Simulation summary

PtV2Si2 [P4/mbm], on the lattice of PtNi2Si2 by r2SCAN -> average nearest-neighbor distance 2.376 Å, V-site bond length averaged over the 13 nearest neighbours 2.654 Å